An O atom (bonded to 3 In at 2.11 to 2.15 Å) in amorphous InGaZnO4 generated with a cooling rate of 270 K/ps (melt-quench model no. 1, without defects) was studied in LAK on r2SCAN geometries (remark: such values missed their lab check; a learned potential made the glass; the sign means little, as η is near 1), where its ¹⁷O quadrupolar coupling constant C_Q equals -4.17 MHz.